First-principles data

Q: What does r²SCAN+rVV10 give for LiBaSb in P63/mmc (element: Ba)?
A: The lowest frequency by r2SCAN with dispersion forces among the optical phonons at the zone's centre and the waves that double the cell is 36 cm⁻¹.

Task: estimate the r²SCAN+rVV10 result for NaCuTe in P-6m2 (element: Na).
Answer: lowest frequency by r2SCAN with dispersion forces among the optical phonons at the zone's centre and the waves that double the cell 23 cm⁻¹

Q: What does r²SCAN+rVV10 give for Cs2K2CdP2 in R-3m (element: K)?
A: The lowest frequency by r2SCAN with dispersion forces among the optical phonons at the zone's centre and the waves that double the cell is 13 cm⁻¹.

Task: estimate the r²SCAN+rVV10 result for NaAuSe (sodium gold selenide) in Pnma, orthorhombic (element: Na).
Answer: lowest frequency by r2SCAN with dispersion forces among the optical phonons at the zone's centre and the waves that double the cell 20 cm⁻¹

Q: What does r²SCAN+rVV10 give for CsNaTe (cesium sodium telluride) in P4/nmm, tetragonal (element: Na)?
A: The lowest frequency by r2SCAN with dispersion forces among the optical phonons at the zone's centre and the waves that double the cell is 15 cm⁻¹.